DFT results

Li7MgGa3Al4O15 (C2/m), neutral Ga vacancy, Ga-rich by r²SCAN -> formation energy 9.1 eV
InBO3 (R32), neutral O monovacancy (V_O), O-rich limit by r²SCAN -> formation energy 4.3 eV
NaLi2Sr2GaAs2Te2 (P2_1/c), neutral Te monovacancy (V_Te), Te-rich limit by r2SCAN+rVV10 -> formation energy 4.4 eV
K3Sc3PoSe5 (P-62m), neutral Se monovacancy (V_Se), Se-rich limit by r²SCAN -> formation energy 4.4 eV
Rb6Cu3MnTa2Se4S8 (Fddd), neutral Cu monovacancy (V_Cu), Cu-rich limit by r²SCAN -> formation energy 0.7 eV
Sr9Bi2Te6 (C2/m), neutral Te monovacancy (V_Te), Te-rich limit by r2SCAN+rVV10 -> formation energy 4.6 eV
Hf3CrC3 (Cm), neutral C vacancy, C-rich by r²SCAN -> formation energy 2.1 eV
Sc2SiTe (R-3m), neutral Te monovacancy (V_Te), Te-rich limit by r²SCAN -> formation energy 3.5 eV